Simulation summary

crystal; space group; system; functional; E_surf of the energetically most favourable (001) termination [J m-2]
Hf₃GeO₈; I4̄2m; face: (0 0 1); r²SCAN; 1.30
Zr₃N₂; R3̄c; face: (0 0 1); r²SCAN; 2.21